Computed values

According to PET-OMat-S (machine-learned potential), HfSiC2 (P3m1) has an elastic constant C$_{44}$ of 12.41 GPa and a ν$_H$ of 0.380.
At the DFT-PBEsol level, Br$_6$K$_2$U (Fm-3m, #225) shows an atomic volume of 34.6 Å³ per atom.
At the DFT-HSE06 level, LaYO3 (R-3) shows an atomic volume of 15.9 Å³ per atom.
According to DFT-r2SCAN, GaN$_6$Sc$_5$ (C2/m, #12) ((001)-plane biaxial strain: +1%) has a m$_h$* (harmonic average over directions) of 0.431 m0, a ΔE vs. the undeformed cell of 3.199 meV atom⁻¹ and an average in-plane normal stress (+ tensile, − compressive) of 4.822 GPa.
At the MACE-MPA-0 (machine-learned potential) level, Cd$_2$Mg$_2$S$_7$Zn$_3$ (Cm, #8) shows an E$_{form}$ of -0.93 eV atom⁻¹.
According to DFT-HSE06, Ag$_2$Cr (I4/mmm, #139) has an E$_{form}$ of 0.15 eV atom⁻¹.
At the DFT-HSE06 level, C$_3$Ge$_4$Si$_5$ (Pm, #6) (P = 8 GPa) shows a calculated E$_{gap}$ of 0.00 eV.
At the DFT-HSE06 level, Li$_3$PSe$_4$ (Pmn2$_1$, #31) shows an atomic volume of 23.2 Å³ per atom.